Computed values

Formula & System & Method & Remark & Result \\
\hline
amorphous In-Zn oxide (In:Zn = 2:1) & In atom (neighbours O at 2.05, 2.14, 2.15 and 2.22 Å; nearest metal Zn at 2.91 Å; 2.17 Å from the defect) with the most spin in its sphere at an O vacancy with one H 3.1 Å away (charge 0; as H on metal; the missing O was bonded to 3 In and 1 Zn; the metals nearest to the vacant site are In at 1.8 Å, In at 2.2 Å, In at 2.2 Å, In at 3.4 Å and In at 3.5 Å) & HSE06 on r2SCAN geometries & a learned potential made the glass; the structure isn't a minimum in HSE06; this form is never the stable one in HSE06 & local s spin magnetization inside the PAW sphere 0.039 electrons; p contribution to the atom's net spin in its projector augmented-wave (PAW) sphere 0.066 electrons; local d spin magnetization in the PAW sphere 0.011 electrons \\
non-crystalline In-Ga oxide of metal composition In:Ga = 1:2 & O atom (neighbours Ga at 1.82 Å (which has 3 O), Ga at 1.88 Å (4 O), Ga at 2.19 Å (5 O); 2.92 Å from the defect) at an O vacancy (charge +1; the missing O was bonded to 3 Ga; nearest metals Ga at 1.6 Å, Ga at 1.8 Å, Ga at 2.1 Å, In at 3.1 Å and Ga at 3.6 Å) & HSE06 on r2SCAN geometries & a learned potential made the glass; it may ionize in a larger cell; this form is never the stable one in HSE06 & local s spin magnetization inside the PAW sphere 0.006 electrons; p contribution to the atom's net spin in its projector augmented-wave (PAW) sphere 0.048 electrons \\
amorphous mixed oxide of indium, gallium and zinc in the atomic proportions 4:2:3 & O atom (neighbours Zn at 1.89 Å (which has 4 O), In at 2.20 Å (3 O), In at 2.21 Å (6 O), In at 2.25 Å (6 O); 3.64 Å from the defect) at an O vacancy holding one H (charge 0; as H on metal; the missing O was bonded to 2 In and 1 Zn; nearest metals Zn at 1.9 Å, In at 1.9 Å, In at 2.9 Å, In at 2.9 Å and Ga at 3.2 Å) & DFT-r2SCAN & a learned potential made the glass; this form is never the stable one in HSE06 & local s spin magnetization inside the PAW sphere 0.006 electrons; p contribution to the atom's net spin in its projector augmented-wave (PAW) sphere 0.079 electrons \\
am-InGaZnO₄ & H atom (neighbours Ga at 1.73 Å (which has 4 O), In at 2.05 Å (4 O); nearest O at 2.45 and 2.50 Å) at an O vacancy holding one H (charge 0; as H on metal; the missing O was bonded to 1 In, 1 Ga and 1 Zn; nearest metals Ga at 1.9 Å, Zn at 1.9 Å, In at 2.5 Å, Ga at 2.6 Å and In at 2.9 Å) & HSE06 on r2SCAN geometries & a learned potential made the glass; it may ionize in a larger cell; this form is never the stable one in HSE06 & local s spin magnetization inside the PAW sphere 0.010 electrons \\